MgCoO3 (Fddd, No. 70); r²SCAN+U; calculated band gap 1.64 eV
Sr2Pb2HoCu3O8 (P4/mmm, No. 123); HSE (remark: 4f levels left out); calculated band gap 2.20 eV
ZnNiPtO4 (Imma); r²SCAN+U; calculated band gap 1.02 eV
nitrogen(IV) oxide (P-1, No. 2); HSE; calculated band gap 3.51 eV
ScTh3P2O3N (Imm2); r²SCAN; calculated band gap 0.78 eV
MoSiO5 (P4/n, No. 85); HSE; calculated band gap 3.74 eV
MgSiF6 (R-3); r²SCAN; calculated band gap 8.95 eV
Nb4SiS8 (F-43m); HSE; calculated band gap 0.00 eV
As2TeS2 (Cc); HSE; calculated band gap 0.93 eV
Th2PaGa2P2 (R-3m, No. 166); HSE; calculated band gap 0.00 eV
Y2MoN4 (Pnma, No. 62); r²SCAN; calculated band gap 1.98 eV
B26P3 (P-1, No. 2); HSE; calculated band gap 2.19 eV
silicon sesquitelluride (P1, No. 1); HSE; calculated band gap 2.04 eV [measured: Si2Te3 (hexagonal, P-31c): band gap = 1.89 eV]
tetragonal barium dicarbide; HSE; calculated band gap 2.82 eV
FeNi3Ge4 (Pm, No. 6); r²SCAN; calculated band gap 0.00 eV
Cu3PdO3 (P4_122, No. 91); r²SCAN+U+rVV10; calculated band gap 0.67 eV
Na2TiO2S (Cmcm, No. 63); r²SCAN+rVV10; calculated band gap 2.76 eV
Fr5InTe4 (C2, No. 5); r²SCAN+rVV10; calculated band gap 1.65 eV
LaMgGaTe4 (I-4, No. 82); DD-r²SCANH with spin-orbit coupling; calculated band gap 1.28 eV
NaTaO2 (P6_3/mmc, No. 194); HSE; calculated band gap 2.35 eV
MgIn2SiN4 (P2_1/m, No. 11); r²SCAN; calculated band gap 0.98 eV
BiCo2GaO5 (P2_1/c, No. 14); HSE06+D3; calculated band gap 3.07 eV
Rh2Pt3Zn3 (Pmmm, No. 47); r²SCAN; calculated band gap 0.00 eV
SmMo2Fe10 (Immm, No. 71); r²SCAN (remark: 4f levels left out); calculated band gap 0.00 eV